Computed values

- monoclinic RuGd$_{2}$NaO$_{6}$ (#14): r²SCAN shifted to the HSE06 gap RI at 589 nm (9° from the c axis) 2.31, refractive index (589 nm, nearly ⊥ bc plane) 2.36, b-axis refractive index at 589 nm 2.38